Computed values

wurtzite GaN, Ga-site As, charge +1, spin 1/2, about C3v symmetry, nucleus: As with 4 N at 1.91 to 2.16 Å, part of the defect, 2.16 Å from the atom with the most spin
functional: DD-PBE0 on HSE06 geometries
remark: this charge is never the stable one; the isotropic part lacks core polarization
Fermi contact hyperfine constant of ⁷⁵As: 4287 MHz
⁷⁵As dipolar hyperfine coupling A_dip (A∥ = A_iso + 2A_dip): 16.8 MHz

reaction Mo(cyclo[CCHCHCHCHCH])* → Mo* + cyclo[CCHCHCHCHCH]* on Mo(321) precovered with 7.2 C per nm², 1.11 nm² cell
functional: harmonic transition-state theory on rev-vdW-DF2
remark: this method missed its lab check on clean surfaces' barriers; the surface itself rearranges; the layer rearranges into a higher form than its reference, and a lower one may exist; the barrier may be far too high, as the path may not begin at the reactant's lowest pose
log10 of the forward rate constant in s⁻¹ at 200 °C: -3.2
log10 of the forward rate constant in s⁻¹ at 300 °C: -0.2
log10 of the forward rate constant in s⁻¹ at 400 °C: 1.9
log10(k_rev/s⁻¹) at 300 °C, per site at unit coverages: -1.7

indium gallium oxide (amorphous, 3 In per 1 Ga), O atom (bonded to 3 In and 1 Ga; 3.62 Å from the defect) at interstitial H (charge -1; as H on metal; nearest metals In at 1.9 Å, In at 2.0 Å, In at 3.2 Å, In at 3.4 Å and In at 3.5 Å)
functional: HSE06 on r2SCAN geometries
remark: such values missed their lab check; a learned potential made the glass; usually not the lowest form at this charge
oxygen-17 quadrupolar coupling C_Q: -2.52 MHz

bixbyite In2O3 (space group Ia-3), O-site N next to O-site C, charge +3, C1 symmetry
functional: HSE06 at r2SCAN's lattice
carbon–nitrogen bond distance in the defect center: 1.288 Å